DFT results

At the r2SCAN+rVV10 level, a free-standing (11-20) film of 6 cation layers cut from α (corundum, R-3c) Al2O3 (indexed on a 4.8 × 4.8 × 13.0 Å cell, with 4 H2O taken up on each face per 36 Å² cell) (remark: not checked against measurements; some molecules are loosely bound and turn easily; sensitive to the arrangement of H) shows a mean Bader charge of H2O bound to 1 cation (at the face with the lower vacuum level) of -0.07 e.
According to r2SCAN+rVV10, a freestanding (001)-oriented brookite (Pbca) TiO2 film 6 cation layers thick (indexed on a 9.2 × 5.4 × 5.1 Å cell, with 5 HF taken up on each face per 50 Å² cell) (remark: not checked against measurements) has a mean Bader charge of H2O bound to 1 cation (at the surface) of 0.07 e.